Computed values

TiPdNiGa (space group F-43m); r2SCAN; formation energy from the elements -0.58 eV/atom
Mg2BaO3 (space group Immm), external pressure of 2 GPa; r2SCAN; atomic volume 13.0 Å³ per atom
AlGa3In3P7 (space group R3m); PET-MAD-S 1.6 (machine-learned potential); lowest Γ-point phonon frequency excluding acoustic modes (imaginary reported as negative) 35.04 cm⁻¹; κl,avg (300 K) 29.77 W/(m K); lattice contribution to the thermal conductivity normal to the c axis at 300 K 33.21 W/(m K); c-axis κ_lat at 300 K 22.89 W/(m K); mean phonon thermal conductivity κph at 300 K, excluding phonon-isotope scattering 30.29 W/(m K)
ordered Mo0.5W2.5Co (space group P-4m2); SevenNet-0 (machine-learned potential); Hill shear modulus 83.07 GPa; VRH-averaged elastic modulus E 230.4 GPa; highest zone-center phonon frequency of the computed cell 301.7 cm⁻¹; enthalpy of mixing ΔH_mix from the Pm-3n end members Mo3Co and W3Co -14.41 meV atom⁻¹; νH 0.387; polycrystalline longitudinal sound velocity 5.332 km/s
Sn2CuAu2Co (space group Immm), -1.5% [100] uniaxial strain; PBEsol (remark: not the ground state; without LO-TO splitting); highest phonon wavenumber at q = 0 (without LO–TO splitting) 202 cm⁻¹
CaLiP (space group P63/mmc); LDA; mh* (harmonic average over directions) 0.244 mₑ
ScAuS2 (space group R-3m); SG4; mh* (harmonic average over directions) 0.385 mₑ; Hill shear modulus 16.04 GPa; VRH-averaged elastic modulus E 44.70 GPa; C11 77.04 GPa; C12 34.84 GPa
CoLaGe3 (space group I4mm); HSE06; average DOS within approximately ±0.2 eV of the Fermi level 0.272 states/eV per atom